crystal	symmetry	case	method	remark	result
added Ni atom in a-SiN:H (H content 20 at.%)	-	q = +3, average of the lowest-energy sites of the cells	DFT (r2SCAN)	this method missed its lab check; the glass is a bond-switching model; charge or spin leaves the guest in some cells; the guest binds to a flaw of the glass in some cells	distance from Ni to its nearest atom 1.71 Å
Mo	Im-3m	Ni_Mo at the 71° mixed 1/2⟨111⟩ dislocation, b = 1/2⟨111⟩, line direction ⟨111⟩, slip plane (110), defect spacing of 8.1 Å along the line	DFT-PBEsol	-	distance from Ni to its nearest atom (at the core) 2.43 Å; Löwdin charge of Ni (at the core) 0.43 e; distance of its best site from the core's centre 1.4 Å; excess Voronoi volume of its best site in the clean core -3.4 %
SiC	P63mc	interstitial Ni at the Si core of the basal 30° Shockley partial, 4H polytype, Burgers vector 1/3⟨1-100⟩, line along ⟨11-20⟩, glide plane (0001), core structure: glide set, with its core atoms paired along the line, one defect per 12.3 Å of line	DFT (r2SCAN)	-	distance from Ni to its nearest atom (at the core, charge +1) 2.05 Å; Löwdin charge of Ni (at the core, charge +1) 0.82 e; Hirshfeld moment of Ni (at the core, charge +1) 0.73 μB; distance of its best site from the core's centre (charge +1) 0.6 Å; excess Voronoi volume of its best site in the clean core (charge +1) 6.2 %
W	Im-3m	substitutional Ni (W site) at the 1/2⟨111⟩ dislocation of screw character, Burgers vector b = 1/2⟨111⟩, ξ = ⟨111⟩, linear defect density of 1 per 8.2 Å	DFT-PBEsol	-	distance from Ni to its nearest atom (at the core) 2.59 Å; Löwdin charge of Ni (at the core) 0.45 e; distance of its best site from the core's centre 1.6 Å; excess Voronoi volume of its best site in the clean core 3.4 %
RuAl	Pm-3m	Ni_Al at the (110) APB, R = 1/2[1-11], after in-plane sliding away from the ideal structure	DFT (r2SCAN)	-	distance from Ni to its nearest atom (on the site nearest the fault plane) 2.553 Å; distance from Ni to its nearest atom (far from the fault) 2.546 Å; relaxation volume (far from the fault) -2.3 Å³
an extra Ni atom in amorphous Al2O3	-	charge +1, mean over cells' lowest sites	DFT (r2SCAN)	this method missed its lab check; a learned potential made the glass	distance from Ni to its nearest atom 1.94 Å